Calculations on LiF·2H2O (space group P4_12_12) with r²SCAN+rVV10 yield a magnetic moment per atom of 0.00 Bohr magnetons per atom.